First-principles data

| formula | theory | remark | result | experiment |
|---|---|---|---|---|
| Pm-3m Ni3Si(111) on R-3m RbDyS2(0001) | r2SCAN+rVV10 | this method failed a lab check: work of separation | work of interfacial separation 0.452 J/m2 | - |
| F-43m indium antimonide (110)/Fd-3m germanium(110) heterointerface | r2SCAN+rVV10 with HSE06 band edges | - | ΔEv (InSb relative to Ge) -0.398 eV; ΔEc (InSb relative to Ge) -0.852 eV | the interface of Ge with InSb: valence band offset 0 eV (in size, (110) face, amorphous Ge overlayer, photoemission), conduction band offset 0.5 eV (Ge's edge is the higher, (110) face, amorphous Ge on InSb(110), photoemission) |